Simulation summary

r²SCAN+rVV10 run on one Cr atom on free-standing pristine monolayer 1T-PtSe2 (remark: this method missed its lab check; may not be converged) finished: transition-state energy relative to the isolated atom, for passage through the sheet = -1.03 eV, formation energy of the pass-through transition state, referenced to bulk Cr = 2.72 eV
rev-vdW-DF2 on r²SCAN+rVV10 geometries run on single Ti atom on free-standing monolayer 1H-MoTe2 with a single Mo vacancy (remark: the same calculation in r2SCAN+rVV10 missed its lab check; the top is a crossing of two electronic states) finished: transition-state energy relative to the isolated atom, for passage through the sheet = -4.22 eV, saddle-point energy for permeation through the sheet, relative to an adatom on the pristine sheet = -2.26 eV
rev-vdW-DF2 on r²SCAN+rVV10 geometries run on one Ru atom on free-standing monolayer h-BN with a four-atom hole (one N and its three neighbours) whose 6 rim atoms each carry one H (remark: the same calculation in r2SCAN+rVV10 missed its lab check) finished: transition-state energy relative to the isolated atom, for passage through the sheet = -0.66 eV, saddle-point energy for permeation through the sheet, relative to an adatom on the pristine sheet = 0.49 eV
rev-vdW-DF2 on r²SCAN+rVV10 geometries run on Ti atom adsorbed on free-standing graphene containing a divacancy with 4 O-for-C substitutions around its edge (remark: the same calculation in r2SCAN+rVV10 missed its lab check) finished: transition-state energy relative to the isolated atom, for passage through the sheet = -1.98 eV, saddle-point energy for permeation through the sheet, relative to an adatom on the pristine sheet = -0.21 eV
RPBE-D3(0) on r²SCAN+rVV10 geometries run on one Br atom on free-standing monolayer h-BN with a single N vacancy, the relaxed defect's two sides differ, and one is called the upper (remark: r2SCAN+rVV10 missed the one such barrier measured; partly strain, at r2SCAN+rVV10's lattice constant) finished: energy of the penetration transition state with respect to the isolated atom = 3.08 eV, energy relative to ½ Br2 (at the transition state for passing through) = 4.20 eV, energy relative to an adatom on the pristine sheet (at the transition state for passing through) = 3.57 eV
rev-vdW-DF2 on r²SCAN+rVV10 geometries run on single Ru atom on freestanding GaSe monolayer with one Se vacancy in the top Se layer (remark: the same calculation in r2SCAN+rVV10 missed its lab check; the highest hop lies on one face, not in the crossing) finished: transition-state energy relative to the isolated atom, for passage through the sheet = -1.90 eV, saddle-point energy for permeation through the sheet, relative to an adatom on the pristine sheet = -0.03 eV
RPBE on r²SCAN+rVV10 geometries run on one Ir atom on suspended graphene with a tetravacancy of one C and its three nearest neighbours, mono-H-terminated at all 6 rim atoms (remark: the same calculation in r2SCAN+rVV10 missed its lab check) finished: transition-state energy relative to the isolated atom, for passage through the sheet = -1.13 eV, saddle-point energy for permeation through the sheet, relative to an adatom on the pristine sheet = -0.48 eV
RPBE on r²SCAN+rVV10 geometries run on one Zr atom on suspended single-layer h-BN with a double vacancy (remark: the same calculation in r2SCAN+rVV10 missed its lab check; an electronic state is unsure) finished: transition-state energy relative to the isolated atom, for passage through the sheet = -6.99 eV, saddle-point energy for permeation through the sheet, relative to an adatom on the pristine sheet = -6.52 eV
RPBE on r²SCAN+rVV10 geometries run on Fe single atom on free-standing 1L 1T-PtSe2 with one V_Pt (remark: the same calculation in r2SCAN+rVV10 missed its lab check; may not be converged; the atom pulls one of the sheet's from its place) finished: transition-state energy relative to the isolated atom, for passage through the sheet = -2.60 eV, saddle-point energy for permeation through the sheet, relative to an adatom on the pristine sheet = -0.96 eV
r²SCAN+rVV10 run on single Mg atom on freestanding InSe monolayer with one Se vacancy in the top Se layer (remark: this method missed its lab check) finished: transition-state energy relative to the isolated atom, for passage through the sheet = -0.40 eV, formation energy of the pass-through transition state, referenced to bulk Mg = 1.41 eV, saddle-point energy for permeation through the sheet, relative to an adatom on the pristine sheet = -0.18 eV
rev-vdW-DF2 on r²SCAN+rVV10 geometries run on one Ni atom on free-standing monolayer h-BN with a single B vacancy, at 6% biaxial tension (remark: the same calculation in r2SCAN+rVV10 missed its lab check; the top is a crossing of two electronic states) finished: transition-state energy relative to the isolated atom, for passage through the sheet = -8.15 eV, saddle-point energy for permeation through the sheet, relative to an adatom on the pristine sheet = -6.61 eV
RPBE on r²SCAN+rVV10 geometries run on one Nb atom on free-standing pristine monolayer 1H-WS2 (remark: the same calculation in r2SCAN+rVV10 missed its lab check) finished: transition-state energy relative to the isolated atom, for passage through the sheet = 1.74 eV
rev-vdW-DF2 on r²SCAN+rVV10 geometries run on one Na atom on free-standing pristine monolayer 1T-HfS2 (remark: the same calculation in r2SCAN+rVV10 missed its lab check; may not be converged) finished: transition-state energy relative to the isolated atom, for passage through the sheet = 2.59 eV
HSE06+rVV10 on r²SCAN+rVV10 geometries run on single Al atom on suspended monolayer h-BN with a B monovacancy, 2% biaxial tension applied (remark: the same calculation in r2SCAN+rVV10 missed its lab check; the saddle is unconfirmed) finished: transition-state energy relative to the isolated atom, for passage through the sheet = -11.75 eV, saddle-point energy for permeation through the sheet, relative to an adatom on the pristine sheet = -11.41 eV
RPBE on r²SCAN+rVV10 geometries run on single Cr atom on freestanding 1H-WS2 monolayer with two adjacent S column vacancies (four S atoms missing) (remark: the same calculation in r2SCAN+rVV10 missed its lab check; a lower path may be missing) finished: transition-state energy relative to the isolated atom, for passage through the sheet = -0.09 eV, saddle-point energy for permeation through the sheet, relative to an adatom on the pristine sheet = 0.45 eV
rev-vdW-DF2 on r²SCAN+rVV10 geometries run on lone cobalt atom on a free-standing one-layer 1T-PtS2 membrane with two S vacancies, one in each face and as near each other as possible (remark: the same calculation in r2SCAN+rVV10 missed its lab check; the saddle is unconfirmed; the empty opening is metastable) finished: transition-state energy relative to the isolated atom, for passage through the sheet = -3.21 eV, saddle-point energy for permeation through the sheet, relative to an adatom on the pristine sheet = -0.83 eV
r²SCAN+rVV10 run on lone Nb adatom on a suspended h-BN sheet, one layer thick, with a tetravacancy of one N and its three neighbours, its 6 edge atoms replaced by O (remark: this method missed its lab check; the top is a crossing of two electronic states) finished: transition-state energy relative to the isolated atom, for passage through the sheet = -0.42 eV, formation energy of the pass-through transition state, referenced to bulk Nb = 6.34 eV, saddle-point energy for permeation through the sheet, relative to an adatom on the pristine sheet = 0.51 eV
RPBE on r²SCAN+rVV10 geometries run on one Mo atom on free-standing monolayer 1H-MoS2 with Re in place of one Mo (remark: the same calculation in r2SCAN+rVV10 missed its lab check) finished: transition-state energy relative to the isolated atom, for passage through the sheet = 0.37 eV, saddle-point energy for permeation through the sheet, relative to an adatom on the pristine sheet = 1.19 eV
r²SCAN+rVV10 run on one Hf atom on free-standing monolayer graphene with a V2 defect singly H-terminated at all 4 rim sites (remark: this method missed its lab check) finished: transition-state energy relative to the isolated atom, for passage through the sheet = -2.30 eV, formation energy of the pass-through transition state, referenced to bulk Hf = 4.39 eV, saddle-point energy for permeation through the sheet, relative to an adatom on the pristine sheet = -0.66 eV
HSE06+rVV10 on r²SCAN+rVV10 geometries run on Pt single atom on freestanding graphene with a one-hexagon pore whose 6 edge atoms are singly passivated by F (remark: the same calculation in r2SCAN+rVV10 missed its lab check) finished: transition-state energy relative to the isolated atom, for passage through the sheet = 0.28 eV, saddle-point energy for permeation through the sheet, relative to an adatom on the pristine sheet = 1.88 eV
RPBE on r²SCAN+rVV10 geometries run on one Ir atom on substrate-free monolayer 1H-MoSe2 with a Mo-centred vacancy including three of its first-shell Se atoms (cut from the top face) (remark: the same calculation in r2SCAN+rVV10 missed its lab check; the top is a crossing of two electronic states) finished: transition-state energy relative to the isolated atom, for passage through the sheet = -6.77 eV, saddle-point energy for permeation through the sheet, relative to an adatom on the pristine sheet = -4.58 eV
rev-vdW-DF2 run on Sc single atom + V_S(top) in free-standing 1H-TaS2 monolayer (remark: the same calculation in r2SCAN+rVV10 missed its lab check) finished: transition-state energy relative to the isolated atom, for passage through the sheet = -2.85 eV, formation energy of the pass-through transition state, referenced to bulk Sc = 1.27 eV, saddle-point energy for permeation through the sheet, relative to an adatom on the pristine sheet = 3.56 eV
HSE06+rVV10 on r²SCAN+rVV10 geometries run on one Al atom on free-standing monolayer 1H-MoS2 with a 21.8° tilt boundary of pentagons and heptagons, with S-S bonds (remark: the same calculation in r2SCAN+rVV10 missed its lab check; the highest hop lies on one face, not in the crossing) finished: transition-state energy relative to the isolated atom, for passage through the sheet = -2.66 eV, saddle-point energy for permeation through the sheet, relative to an adatom on the pristine sheet = -0.98 eV
RPBE on r²SCAN+rVV10 geometries run on one Na atom on free-standing monolayer 1T-SnS2 with two S vacancies, one in each face and as close as they can be (remark: the same calculation in r2SCAN+rVV10 missed its lab check) finished: transition-state energy relative to the isolated atom, for passage through the sheet = -0.74 eV, saddle-point energy for permeation through the sheet, relative to an adatom on the pristine sheet = 1.24 eV
r²SCAN+rVV10 run on single Mg atom on freestanding pristine monolayer 1T-SnS2 (remark: this method missed its lab check; may not be converged) finished: transition-state energy relative to the isolated atom, for passage through the sheet = 1.09 eV, formation energy of the pass-through transition state, referenced to bulk Mg = 2.90 eV
HSE06-D3(BJ) on r²SCAN+rVV10 geometries run on system of one H atom and an unsupported graphene layer with one vacant C site (remark: r2SCAN+rVV10 missed the one such barrier measured; partly strain, at r2SCAN+rVV10's lattice constant) finished: energy of the penetration transition state with respect to the isolated atom = -3.83 eV, energy relative to ½ H2 (at the transition state for passing through) = -1.57 eV, energy relative to an adatom on the pristine sheet (at the transition state for passing through) = -3.05 eV
r²SCAN+rVV10 run on one Mg atom on free-standing monolayer h-BN with a four-atom hole (one N and its three neighbours) whose 6 rim atoms are replaced by O (remark: this method missed its lab check; the saddle is unconfirmed) finished: transition-state energy relative to the isolated atom, for passage through the sheet = 0.71 eV, formation energy of the pass-through transition state, referenced to bulk Mg = 2.52 eV, saddle-point energy for permeation through the sheet, relative to an adatom on the pristine sheet = 0.85 eV
rev-vdW-DF2 on r²SCAN+rVV10 geometries run on single Ni atom on freestanding pristine monolayer 1T-PtS2 (remark: the same calculation in r2SCAN+rVV10 missed its lab check; may not be converged) finished: transition-state energy relative to the isolated atom, for passage through the sheet = -0.78 eV
HSE06+rVV10 on r²SCAN+rVV10 geometries run on lone molybdenum atom on a free-standing one-layer 1T-HfSe2 membrane with two Se vacancies, one in each face and as near each other as possible (remark: the same calculation in r2SCAN+rVV10 missed its lab check; may not be converged; includes a lasting relaxation of the sheet; the empty opening is metastable) finished: transition-state energy relative to the isolated atom, for passage through the sheet = -2.62 eV, saddle-point energy for permeation through the sheet, relative to an adatom on the pristine sheet = 0.12 eV
RPBE on r²SCAN+rVV10 geometries run on single Sc atom on suspended graphene with one C vacancy and N substituted at all 3 rim sites (remark: the same calculation in r2SCAN+rVV10 missed its lab check; the saddle is unconfirmed; an electronic state is unsure) finished: transition-state energy relative to the isolated atom, for passage through the sheet = -3.28 eV, saddle-point energy for permeation through the sheet, relative to an adatom on the pristine sheet = -2.42 eV
rev-vdW-DF2 on r²SCAN+rVV10 geometries run on one B atom on ML h-BN (freestanding, no defects) (remark: r2SCAN+rVV10 missed the one such barrier measured; bonds of the sheet break open; changing places with one of the sheet's atoms may be far easier; partly strain, at r2SCAN+rVV10's lattice constant) finished: energy of the penetration transition state with respect to the isolated atom = 1.07 eV
RPBE on r²SCAN+rVV10 geometries run on single Re atom on suspended graphene with a one-ring pore (six C atoms removed) and O substituted at its 6 rim sites (remark: the same calculation in r2SCAN+rVV10 missed its lab check; a second code binds it more weakly) finished: transition-state energy relative to the isolated atom, for passage through the sheet = 1.00 eV